formula, case, method, remark, initial-state Zn 1s binding-energy shift (relative to its element's mean in the defect-free film) [eV], initial-state Zn 1s binding-energy shift (relative to the same atom without the defect) [eV]
amorphous In-Ga-Zn oxide (In:Ga:Zn = 2:1:1), "Zn atom (bonded to 4 O; to 5 O without the defect; 2.63 Å from the defect) at an O vacancy with one H 2.3 Å away (charge -1; as H on metal; the missing O was bonded to 1 In, 1 Ga and 1 Zn; the metals nearest to the vacant site are Ga at 1.6 Å, In at 1.8 Å, Zn at 2.6 Å, Zn at 2.9 Å and Ga at 3.4 Å)", r2SCAN, "not checked against measurements; a learned potential made the glass; metals trap two of the electrons, and in HSE06 such forms are almost never as stable as charge +1; without the cell's charged background, about 0.2 eV higher per unit of positive charge; with the core hole its sign may differ", 0.12, 0.40
a-Ga-Zn-O (cation ratio Ga:Zn = 1:2), "Zn atom (bonded to 4 O; 3.44 Å from the defect) at an O vacancy holding one H (charge +1; as H on metal; the missing O was bonded to 4 Zn; nearest metals Zn at 1.7 Å, Zn at 1.9 Å, Zn at 2.1 Å, Zn at 2.4 Å and Zn at 3.4 Å)", r2SCAN, "not checked against measurements; a learned potential made the glass; without the cell's charged background, about 0.2 eV higher per unit of positive charge; with the core hole its sign may differ", 0.34, 0.43
amorphous In-Ga-Zn oxide (In:Ga:Zn = 1:2:1), "Zn atom (bonded to 4 O; 3.79 Å from the defect) at an O vacancy holding two H (charge +2; as one H on metal and a hydroxyl; the missing O was bonded to 2 In, 1 Ga and 1 Zn; nearest metals Zn at 2.0 Å, In at 2.2 Å, In at 2.3 Å, Ga at 2.5 Å and In at 3.4 Å)", r2SCAN, "not checked against measurements; a learned potential made the glass; without the cell's charged background, about 0.2 eV higher per unit of positive charge; with the core hole its sign may differ", 0.90, 0.29
"amorphous mixed oxide of indium, gallium and zinc in the atomic proportions 2:1:3", "Zn atom (bonded to 4 O; 2.78 Å from the defect) at interstitial H (charge -1; as a hydroxyl; nearest metals Zn at 2.2 Å, In at 2.4 Å, In at 2.6 Å, Zn at 2.7 Å and Zn at 2.8 Å)", r2SCAN, "not checked against measurements; a learned potential made the glass; it may ionize in a larger cell; metals trap two of the electrons, and in HSE06 such forms are almost never as stable as charge +1; without the cell's charged background, about 0.2 eV higher per unit of positive charge; with the core hole its sign may differ", -0.28, -0.01
a-In-Zn-O (cation ratio In:Zn = 1:5), "Zn atom (neighbours O at 1.93, 1.94, 1.96 and 2.08 Å; nearest metal Zn at 2.67 Å; 3.89 Å from the defect) at interstitial H (charge +1; as a hydroxyl; nearest metals Zn at 2.4 Å, Zn at 2.5 Å, Zn at 2.5 Å, Zn at 2.6 Å and Zn at 2.6 Å)", r2SCAN, "not checked against measurements; a learned potential made the glass; includes a lasting rearrangement of the glass; without the cell's charged background, about 0.2 eV higher per unit of positive charge; with the core hole its sign may differ", -0.10, 0.22
a-In-Zn-O (cation ratio In:Zn = 1:3), "Zn atom (bonded to 4 O; 2.99 Å from the defect) at an O vacancy holding one H (charge -1; as H on metal; the missing O was bonded to 1 In and 3 Zn; nearest metals In at 1.5 Å, Zn at 1.8 Å, Zn at 1.9 Å, Zn at 2.2 Å and In at 3.3 Å)", r2SCAN, "not checked against measurements; a learned potential made the glass; it may ionize in a larger cell; metals trap two of the electrons, and in HSE06 such forms are almost never as stable as charge +1; without the cell's charged background, about 0.2 eV higher per unit of positive charge; with the core hole its sign may differ", 0.10, -0.03
a-In-Zn-O (cation ratio In:Zn = 2:1), "Zn atom (bonded to 4 O; 3.02 Å from the defect) at an O vacancy (charge +2; the missing O was bonded to 2 In and 1 Zn; nearest metals In at 2.1 Å, Zn at 2.4 Å, In at 3.0 Å, Zn at 3.0 Å and In at 3.2 Å)", r2SCAN, "not checked against measurements; a learned potential made the glass; includes a lasting rearrangement of the glass; without the cell's charged background, about 0.2 eV higher per unit of positive charge; with the core hole its sign may differ", 0.18, -0.07
"amorphous mixed oxide of indium, gallium and zinc in the atomic proportions 5:1:3", "Zn atom (bonded to 4 O; 3.87 Å from the defect) at an O vacancy (charge +2; the missing O was bonded to 1 In, 1 Ga and 1 Zn; nearest metals Ga at 1.8 Å, Zn at 2.1 Å, In at 2.4 Å, Zn at 3.3 Å and In at 3.4 Å)", r2SCAN, "not checked against measurements; a learned potential made the glass; without the cell's charged background, about 0.2 eV higher per unit of positive charge; with the core hole its sign may differ", 0.20, 0.09